Compound  System  Functional  Remark  Result
rutile TiO2  (001) film strained 50% of the way to the lattice of RhO2, space group P42/mnm, the ideal rutile cell's axes a ≤ b, single domain at 0 K and fixed strain  r2SCAN+rVV10 with PBEsol's Born charges and ε∞  this method missed its lab check; undoped rutile TiO2 comes out much too soft  permittivity between fields of ±1 MV/cm (normal to the film) 253; polarization induced by 1 MV/cm (normal to the film) 22.29 μC/cm²; energy density stored at 1 MV/cm (normal to the film) 10.14 J/cm³
rutile-phase TiO2 containing 1 Zn in place of Ti and 1 vacant O site per 16 formula units  lowest arrangement found, stress-free, space group Cm, the ideal rutile cell's axes a ≤ b, single domain at 0 K and fixed strain  DFT-LDA  the same calculation in r2SCAN+rVV10 missed its lab check; the cell is polar, so this may be a frozen ferroelectric's response; undoped rutile TiO2 comes out much too soft  permittivity between fields of ±1 MV/cm (along c) 197; polarization induced by 1 MV/cm (along c, in the stiffer sense) 14.09 μC/cm²; energy density stored at 1 MV/cm (along c, in the stiffer sense) 6.05 J/cm³; polarization induced by 1 MV/cm (along c, in the softer sense) 20.55 μC/cm²; energy density stored at 1 MV/cm (along c, in the softer sense) 8.50 J/cm³
Sr-doped rock-salt MgO (2 Sr replacing Mg in 16 formula units)  one quasi-random cell, stress-free, space group Fmmm, pseudocubic axes a ≤ b ≤ c, single domain at 0 K and fixed strain  DFT-LDA  not checked against measurements; r2SCAN+rVV10 misses the rise in permittivity seen in real (Be,Mg)O films  permittivity between fields of ±1 MV/cm (along c) 18.5; polarization induced by 1 MV/cm (along c) 1.55 μC/cm²; energy density stored at 1 MV/cm (along c) 0.77 J/cm³
rutile-phase TiO2 containing 1 Be in place of Ti and 1 vacant O site per 16 formula units  lowest arrangement found, stress-free, space group P1, the ideal rutile cell's axes a ≤ b, single domain at 0 K and fixed strain  DFT-LDA  the same calculation in r2SCAN+rVV10 missed its lab check; the rutile cell is partly reconstructed; the rutile cell can't hold a distortion that may lower it; the cell is polar, so this may be a frozen ferroelectric's response; undoped rutile TiO2 comes out much too soft  permittivity between fields of ±1 MV/cm (along c) 147; polarization induced by 1 MV/cm (along c, in the stiffer sense) 11.91 μC/cm²; energy density stored at 1 MV/cm (along c, in the stiffer sense) 5.50 J/cm³; polarization induced by 1 MV/cm (along c, in the softer sense) 13.85 μC/cm²; energy density stored at 1 MV/cm (along c, in the softer sense) 6.50 J/cm³
perovskite polymorph of LaLuO3  (001) film at -1% biaxial strain, space group P21/m, pseudocubic axes a ≤ b, single domain at 0 K and fixed strain  DFT-LDA  not checked against measurements  permittivity between fields of ±1 MV/cm (normal to the film) 28.8; polarization induced by 1 MV/cm (normal to the film) 2.46 μC/cm²; energy density stored at 1 MV/cm (normal to the film) 1.24 J/cm³
perovskite polymorph of BaTiO3  (110) film at +2% biaxial strain, space group Cm, pseudocubic axes a ≤ b, single domain at 0 K and fixed strain  DFT (PBEsol)  the same calculation in r2SCAN+rVV10 missed its lab check; the cell is polar, so this may be a frozen ferroelectric's response  permittivity between fields of ±1 MV/cm (normal to the film) 47.4; polarization induced by 1 MV/cm (normal to the film, in the stiffer sense) 4.10 μC/cm²; energy density stored at 1 MV/cm (normal to the film, in the stiffer sense) 2.07 J/cm³
Al-doped anatase TiO2 with 4 Al substituting for Ti and 2 oxygen vacancies per 8 formula units  lowest arrangement found, stress-free, space group P1, the ideal anatase cell's axes a ≤ b, single domain at 0 K and fixed strain  DFT-LDA  the same calculation in r2SCAN+rVV10 missed its lab check; the anatase cell is probably only metastable; the anatase cell is partly reconstructed  permittivity between fields of ±1 MV/cm (along b) 16.7; polarization induced by 1 MV/cm (along b, in the stiffer sense) 1.38 μC/cm²; energy density stored at 1 MV/cm (along b, in the stiffer sense) 0.69 J/cm³; polarization induced by 1 MV/cm (along b, in the softer sense) 1.40 μC/cm²; energy density stored at 1 MV/cm (along b, in the softer sense) 0.70 J/cm³
rutile TiO2  (101) film at +3% biaxial strain, space group P1, the ideal rutile cell's axes, single domain at 0 K and fixed strain  DFT-LDA  the same calculation in r2SCAN+rVV10 missed its lab check; seems to include a switch that may be irreversible; undoped rutile TiO2 comes out much too soft  permittivity between fields of ±1 MV/cm (normal to the film) 346; polarization induced by 1 MV/cm (normal to the film, in the stiffer sense) 30.39 μC/cm²; energy density stored at 1 MV/cm (normal to the film, in the stiffer sense) 10.48 J/cm³
anatase TiO2 supercell of 16 formula units with 1 Ta substituting for Ti and 1 N for O  lowest arrangement found, stress-free, space group Pm, the ideal anatase cell's axes a ≤ b, single domain at 0 K and fixed strain  DFT-LDA  the same calculation in r2SCAN+rVV10 missed its lab check  permittivity between fields of ±1 MV/cm (along b) 55.5; polarization induced by 1 MV/cm (along b, in the stiffer sense) 4.82 μC/cm²; energy density stored at 1 MV/cm (along b, in the stiffer sense) 2.40 J/cm³; polarization induced by 1 MV/cm (along b, in the softer sense) 4.84 μC/cm²; energy density stored at 1 MV/cm (along b, in the softer sense) 2.40 J/cm³
perovskite polymorph of CaTiO3  (001) film clamped to the lattice of SrMoO3, space group Pmn21, pseudocubic axes a ≤ b, single domain at 0 K and fixed strain  r2SCAN+rVV10 with PBEsol's Born charges and ε∞  this method missed its lab check; the cell is polar, so this may be a frozen ferroelectric's response; r2SCAN+rVV10 overestimates undoped CaTiO3's permittivity  permittivity between fields of ±1 MV/cm (normal to the film) 44.4; polarization induced by 1 MV/cm (normal to the film) 3.84 μC/cm²; energy density stored at 1 MV/cm (normal to the film) 1.91 J/cm³
Be-doped rock-salt MgO (1 Be replacing Mg in 16 formula units)  stress-free, space group R3m, pseudocubic axes a ≤ b ≤ c, single domain at 0 K and fixed strain  r2SCAN+rVV10 with PBEsol's Born charges and ε∞  not checked against measurements; r2SCAN+rVV10 misses the rise in permittivity seen in real (Be,Mg)O films  permittivity between fields of ±1 MV/cm (along c) 9.80; polarization induced by 1 MV/cm (along c) 0.78 μC/cm²; energy density stored at 1 MV/cm (along c) 0.39 J/cm³
rutile-phase TiO2 containing 2 Al in place of Ti and 1 vacant O site per 16 formula units  lowest arrangement found, (101) film clamped to the lattice of MoO2, space group P1, the ideal rutile cell's axes, single domain at 0 K and fixed strain  DFT-LDA  the same calculation in r2SCAN+rVV10 missed its lab check; the rutile cell can't hold a distortion that may lower it; for one orientation of the dopants; seems to include a switch that may be irreversible; the cell is polar, so this may be a frozen ferroelectric's response; undoped rutile TiO2 comes out much too soft  permittivity between fields of ±1 MV/cm (normal to the film) 161; polarization induced by 1 MV/cm (normal to the film, in the stiffer sense) 8.64 μC/cm²; energy density stored at 1 MV/cm (normal to the film, in the stiffer sense) 4.16 J/cm³
rocksalt MgO/BeO (001) superlattice  4 and 2 cation planes in turn, stress-free, space group Pmn21, pseudocubic axes a ≤ b, single domain at 0 K and fixed strain  DFT (PBEsol)  not checked against measurements; the rock-salt cell is probably only metastable; r2SCAN+rVV10 misses the rise in permittivity seen in real (Be,Mg)O films  permittivity between fields of ±1 MV/cm (normal to the layers) 12.0; polarization induced by 1 MV/cm (normal to the layers) 0.97 μC/cm²; energy density stored at 1 MV/cm (normal to the layers) 0.49 J/cm³
rutile TiO2 with 1 Mg for Ti and 2 F for O in 8 formula units  lowest arrangement found, stress-free, space group C2/m, the ideal rutile cell's axes a ≤ b, single domain at 0 K and fixed strain  DFT-LDA  the same calculation in r2SCAN+rVV10 missed its lab check; undoped rutile TiO2 comes out much too soft  permittivity between fields of ±1 MV/cm (along b) 85.9; polarization induced by 1 MV/cm (along b) 7.52 μC/cm²; energy density stored at 1 MV/cm (along b) 3.58 J/cm³
perovskite SrTiO3 with 1 Ti vacancy and 2 O vacancies in 8 formula units  lowest arrangement found, stress-free, space group P1, pseudocubic axes a ≤ b ≤ c, single domain at 0 K and fixed strain  r2SCAN+rVV10 with PBEsol's Born charges and ε∞  this method missed its lab check; the cell is polar, so this may be a frozen ferroelectric's response; omits the quantum motion that keeps real SrTiO3 non-polar  permittivity between fields of ±1 MV/cm (along a) 88.1; polarization induced by 1 MV/cm (along a, in the stiffer sense) 7.60 μC/cm²; energy density stored at 1 MV/cm (along a, in the stiffer sense) 3.62 J/cm³; polarization induced by 1 MV/cm (along a, in the softer sense) 7.82 μC/cm²; energy density stored at 1 MV/cm (along a, in the softer sense) 3.71 J/cm³
perovskite SrTiO3 with 4 Ca for Sr in 8 formula units  one quasi-random cell, (001) film at -3% biaxial strain, space group P42mc, pseudocubic axes a ≤ b, single domain at 0 K and fixed strain  DFT-LDA  the same calculation in r2SCAN+rVV10 missed its lab check; the perovskite cell's tilts and polarity may come from its cation order; for one orientation of the dopants; the cell is polar, so this may be a frozen ferroelectric's response; omits the quantum motion that keeps real SrTiO3 non-polar  permittivity between fields of ±1 MV/cm (normal to the film) 32.8; polarization induced by 1 MV/cm (normal to the film, in the stiffer sense) 2.66 μC/cm²; energy density stored at 1 MV/cm (normal to the film, in the stiffer sense) 1.31 J/cm³